DFT results

SiH2I2/C54-TiSi2(001) adsorption system with a bare substrate, coverage 0.64 × 10¹⁴ cm⁻², molecular state / r2SCAN+rVV10 (remark: the thin slab distorts; the surface is metastable, as it has a lower form; at best metastable, as a reacted form is lower in r2SCAN+rVV10) / energy cost of deforming the surface to its adsorbed geometry 0.06 eV / adsorbate distortion energy 0.06 eV / interaction energy between the deformed adsorbate and the deformed surface -1.49 eV / nonlocal dispersion contribution to the adsorption energy -0.47 eV / adsorption ΔZPE -0.01 eV / highest harmonic wavenumber of the adsorbate 2231 cm^-1